Within HISS, Hf3Ti2W (Cmmm) (remark: doubtful: the cell and its end members may not have kept one structure) is found to have a mixing energy relative to Ti5W and Hf5W in the Cmmm structure of 72.65 meV/atom.